| Formula | Space group | System | Method | Remark | Result |
|---|---|---|---|---|---|
| In2AlPSb2 | I-4m2, no. 119 | - | LDA | - | elastic Debye temperature 256.0 K |
| V8Pd intermetallic | I4/mmm, no. 139 | external pressure of 1.5 GPa | PET-OMAD-S (machine-learned potential) | - | volume 13.0 Å³/atom |
| NbSe2H | R3m, no. 160 | - | DSH | - | calculated smallest direct gap 2.539 eV |
| NaLi2As | R3m | - | GGA-PBEsol | - | bulk modulus 22 GPa |
| WNb3Se4Te4 | P3m1, no. 156 | - | SCAN+rVV10 | - | energy of formation -0.54 eV/atom |
| AlBP2 | P-4m2, no. 115 | (001) biaxial strain, ε = +1% | B3LYP | - | calculated smallest direct gap 2.236 eV |
| sodium yttrium tungsten oxide NaYW2O8 | I-4, no. 82 | - | GGA-PBEsol | doubtful | hole mass (harmonic mean over directions) 2.150 m_e |
| CaSb2S3O | Cm, no. 8 | in the CaIn2S3O lattice | GGA-PBEsol | - | calculated band gap 0.91 eV |